First-principles data

Task: estimate the DFT (PBEsol) result for P GB diffusion in fcc Cu (along the Σ3(111)[1-10] STGB) (remark: the same calculation in r2SCAN missed its lab check).
Answer: migration energy of the P–vacancy pair on Cu sites along [1-10] 0.60 eV, migration energy of the P–vacancy pair on Cu sites along [11-2] 0.60 eV, P interstitial(cy) migration barrier along [1-10] 0.33 eV and P interstitial(cy) migration barrier along [11-2] 0.33 eV